{"compound": "single W adatom on monolayer h-BN under 3% of biaxial tension", "method": "r²SCAN+rVV10", "remark": "functionals disagree on its spin", "adatom–N bond length (shortest) at the most stable site [angstrom]": 2.60, "adatom z coordinate at its ground-state site, with the clean surface's topmost atom at z = 0 [angstrom]": 2.60, "Bader charge in the most favourable adsorption site [e]": 0.11, "abs(μ_spin) on the adatom (Hirshfeld, lowest site) [μB]": 5.48}
{"compound": "single W atom adsorbed on the Rh(111) surface at 1/4 ML N coverage", "method": "DFT-PBEsol", "remark": "the added element's arrangement is assumed", "adatom–N bond length (shortest) at the most stable site [angstrom]": 1.91, "adatom z coordinate at its ground-state site, with the clean surface's topmost atom at z = 0 [angstrom]": 0.87, "Bader charge in the most favourable adsorption site [e]": 1.76, "abs(μ_spin) on the adatom (Hirshfeld, lowest site) [μB]": 0.00}
{"compound": "one nitrogen atom adsorbed on the bare (0001) face of β-phase Si3N4", "method": "r²SCAN+rVV10", "remark": "a lower site may have been missed; the surface is metastable, as it has a lower form", "adatom–N bond length (shortest) at the most stable site [angstrom]": 1.27, "adatom z coordinate at its ground-state site, with the clean surface's topmost atom at z = 0 [angstrom]": 0.55, "Bader charge in the most favourable adsorption site [e]": -0.59, "abs(μ_spin) on the adatom (Hirshfeld, lowest site) [μB]": 0.01}
{"compound": "a single Pd adatom on bare ZrN(100)", "method": "r²SCAN+rVV10", "remark": "the program warned about an electronic state", "distance to the closest N atom at the transition state for the easiest surface hop [angstrom]": 2.60, "vertical distance above the clean surface's outermost atom at the saddle of the minimum-barrier hop [angstrom]": 2.11, "Bader charge at the saddle point for the most favorable hop [e]": -0.83, "magnitude of the adatom's Hirshfeld magnetic moment (spin only) at the easiest hop's transition state [μB]": 0.00}